[r2SCAN meta-GGA] Mg3Pd2Ag3 (P-62m): bulk modulus B0 = 86 GPa
[r2SCAN meta-GGA] BaSrNi4Sn2 (P-6m2): bulk modulus B0 = 67 GPa
[r2SCAN+U] orthorhombic Ca₂BiCrO₆ (Cmc2₁): bulk modulus B0 = 73 GPa
[r2SCAN meta-GGA] cubic Mo₆AlSi (Pm3̄): bulk modulus B0 = 250 GPa
[r2SCAN+rVV10] monoclinic Sb₂SeS₂ (C2/m): bulk modulus B0 = 21 GPa
[r2SCAN meta-GGA] tetragonal Sc₂MgGe₂ (P4/mbm): bulk modulus B0 = 86 GPa
[r2SCAN meta-GGA] hexagonal SrCuAg (P6̄m2): bulk modulus B0 = 47 GPa
[r2SCAN meta-GGA] BiGaCrO6 (P42nm): bulk modulus B0 = 203 GPa
[r2SCAN meta-GGA] rhombohedral BiAlF₆ (R3̄): bulk modulus B0 = 21 GPa
[r2SCAN meta-GGA] tetragonal DyRh₂Si₂ (I4/mmm): bulk modulus B0 = 168 GPa
[r2SCAN meta-GGA] tetragonal MnAlSi (I4mm): bulk modulus B0 = 189 GPa
[r2SCAN meta-GGA] orthorhombic ordered Zr₀.₂₅Ti₀.₇₅ (Pmmn): bulk modulus B0 = 109 GPa